Simulation summary

| compound | system | functional | remark | result |
|---|---|---|---|---|
| amorphous InGaZnO4 of low density (4.75 g/cm³) | O atom (neighbours Ga at 1.88 Å (which has 4 O), In at 2.12 Å (5 O), In at 2.20 Å (5 O), In at 2.51 Å (5 O); 2.2 Å from the defect) at an O vacancy holding one H (charge +1; as H on metal; the missing O was bonded to 2 In and 1 Ga; nearest metals Ga at 1.8 Å, In at 2.3 Å, In at 2.4 Å, Ga at 3.3 Å and Zn at 3.4 Å) | r2SCAN meta-GGA | such values missed their lab check; a learned potential made the glass | quadrupole coupling C_Q of ¹⁷O 2.81 MHz; field-gradient asymmetry η 0.30 |
| a-InGaZnO (In:Ga:Zn = 3:1:2) | O atom (bonded to 2 In, 1 Ga and 1 Zn; 3.10 Å from the defect) at an O vacancy (charge +2; the missing O was bonded to 1 In, 1 Ga and 2 Zn; nearest metals Zn at 2.3 Å, In at 2.7 Å, Zn at 2.7 Å, Ga at 2.9 Å and Ga at 3.3 Å) | LAK on r2SCAN geometries | such values missed their lab check; a learned potential made the glass | quadrupole coupling C_Q of ¹⁷O 3.37 MHz |
| a-InGaZnO (In:Ga:Zn = 2:1:1) | O atom (bonded to 2 In, 1 Ga and 1 Zn; 3.82 Å from the defect) at interstitial H (charge +1; as a hydroxyl; nearest metals Zn at 2.5 Å, In at 2.6 Å, In at 2.7 Å, In at 2.9 Å and In at 3.2 Å) | r2SCAN meta-GGA | such values missed their lab check; a learned potential made the glass | quadrupole coupling C_Q of ¹⁷O 3.28 MHz; field-gradient asymmetry η 0.13 |
| a-InGaZnO (In:Ga:Zn = 1:3:2) | O atom (bonded to 2 Ga and 1 Zn; 2.86 Å from the defect) at interstitial H (charge +1; as a hydroxyl; nearest metals Ga at 2.5 Å, In at 2.6 Å, Zn at 2.7 Å, Ga at 2.9 Å and Ga at 3.3 Å) | r2SCAN meta-GGA | such values missed their lab check; a learned potential made the glass | quadrupole coupling C_Q of ¹⁷O 5.98 MHz; field-gradient asymmetry η 0.30 |